Calculated properties

rigid-ion Morse (force field) run on orthorhombic Mg2SnO4 (space group Pbam) finished: relative energy vs. the Fd-3m polymorph = -95.16 meV atom⁻¹
LDA run on Cu2In (space group Cmcm) (remark: doubtful: it includes the strain energy of another functional's geometry) finished: relative energy vs. the Fd-3m polymorph = 45.89 meV atom⁻¹
WC run on trigonal Ti2C (space group P-3m1) (remark: doubtful: it includes the strain energy of another functional's geometry) finished: relative energy vs. the Fd-3m polymorph = 54.77 meV atom⁻¹
PBEsol run on tetragonal Mg2SiO4 (space group I-42d) finished: relative energy vs. the Fd-3m polymorph = 5.90 meV atom⁻¹
rigid-ion Morse (force field) run on orthorhombic Mg2GeO4 (space group Fddd) finished: relative energy vs. the Fd-3m polymorph = 211.4 meV atom⁻¹